First-principles data

chromium diselenide, 2D form, +4% uniaxial strain in its plane, at right angles to a shortest lattice vector by r2SCAN => work function 6.13 eV
monoclinic ordered In₀.₅Ga₀.₅AlO₃ (Cm), -1% uniaxial strain along [100] by PBE => volume 10.9 Å³/atom
trigonal NbMoS₂Se₂ (P3m1) by PBE (remark: doubtful: it includes the strain energy of another functional's geometry) => formation energy -0.83 eV/atom
cubic ordered Sc₀.₂₅In₀.₇₅N (Pm3̄m) by LDA => bulk modulus 197 GPa